Calculated properties

We ran r2SCAN on ZnZr4Si(001) surface (space group No. 124) and found that its work function Φ is 4.20 eV.